Computed values

CaNi4Sb2(1 0 0) surface (No. 136), 11.3 Å film by DFT-PBEsol => work function Φ 3.78 eV
RuIrCo3(0 1 0) surface (No. 44), 5.3 Å film by BEEF-vdW => work function Φ 5.12 eV
Ti2C (Pnma), (100) surface, 9.9 Å film by hybrid DFT (HSE06) => work function Φ 2.42 eV
CrIr5(10-10) surface (No. 189), 12.2 Å film by DFT-PBEsol => work function Φ 5.15 eV
ScRuIn(1 1 0) surface (No. 107), 7.1 Å film by vdW-DF3-opt1 => work function Φ 4.32 eV
IrPd2Sn4(11-20) surface (No. 166), 10.5 Å film by DFT-PBEsol => work function Φ 4.62 eV
RuPtAl4(11-20) surface (No. 166), 8.3 Å film by DFT-PBEsol => work function Φ 4.53 eV
Eu2PI(11-20) surface (No. 166), 6.4 Å film by DFT-PBEsol => work function Φ 2.75 eV
MgPd4Sn2(0001) surface (No. 166), 21.7 Å film by optB88-vdW => work function Φ 4.62 eV
lithium superoxide (LiO2) (No. 205), (0 0 1) surface, 12.0 Å film by r²SCAN+D4 => work function Φ 5.41 eV
NiGeP3(0 1 0) surface (No. 9), 10.6 Å film by DFT-PBEsol => work function Φ 4.57 eV
Ti3Sb(1 0 1) surface (No. 140), 4.6 Å film by MS-PBEl => work function Φ 3.62 eV
Sc2Se3, Cd substituting for Sc in a sheet, 1 in 14 by r²SCAN+rVV10 (remark: doubtful) => work function Φ 6.78 eV
SrRh2Ga2 (I4/mmm), (100) surface, 6.5 Å film by DFT-PBEsol => work function Φ 3.82 eV
SrIn5 (P6/mmm), (10-10) surface, 4.5 Å film by DFT (LDA) (remark: doubtful) => work function Φ 4.08 eV
Mn2FeCo (I-4m2), (100) surface, 6.9 Å film by DFT (r2SCAN) (remark: doubtful) => work function Φ 4.58 eV
Rh3Pt(0001) surface (No. 194), 8.8 Å film by DFT (LDA) => work function Φ 5.76 eV
NbRuRhAl(1 1 0) surface (No. 99), 8.5 Å film by vdW-DF3-opt2 => work function Φ 4.62 eV
TiPdGe(11-20) surface (No. 186), 6.3 Å film by DFT (r2SCAN) => work function Φ 4.77 eV
Pd8Al2Sb(1 0 0) surface (No. 12), 13.2 Å film by r²SCAN+SOC => work function Φ 4.51 eV
Yb3Co(1 0 0) surface (No. 62), 10.7 Å film by DFT-PBEsol => work function Φ 2.89 eV
Mg2Ge (P-62m), (10-10) surface, 18.5 Å film by HSE12 (remark: doubtful) => work function Φ 3.64 eV
MnNi2Ga3(1 1 0) surface (No. 123), 7.7 Å film by N12 => work function Φ 4.28 eV
MoNi5 (Cmmm), (100) surface, 5.3 Å film by SCAN+rVV10 => work function Φ 4.84 eV
LaRuGe3(1 0 0) surface (No. 107), 4.4 Å film by hybrid DFT (HSE06) => work function Φ 4.29 eV
Sc5As4Se (I4/m), (110) surface, 18.1 Å film by DFT (r2SCAN) => work function Φ 3.76 eV
Ti2Nb2CN3 (P4/mmm), (110) surface, 4.3 Å film by DFT-PBEsol => work function Φ 3.11 eV
YCuIn(10-10) surface (No. 189), 12.9 Å film by hybrid DFT (HSE06) => work function Φ 3.32 eV
nickel disulfide (NiS2) (No. 58), (1 0 0) surface, 4.5 Å film by DFT (r2SCAN) => work function Φ 4.97 eV
RhCo8 (I4/mmm), (100) surface, 3.7 Å film by PBEsol+SOC => work function Φ 4.45 eV
Pd3Te, slab cut parallel to the (110) plane, about 14 Å thick, with Zr for the outermost Pd by HSEsol (remark: doubtful: the cells may differ in a second way, such as a distortion that only some of them made, so their differences needn't come from the stated change) => work function Φ 4.77 eV
YFePdSi2(1 0 0) surface (No. 119), 11.8 Å film by DFT-PBEsol => work function Φ 4.22 eV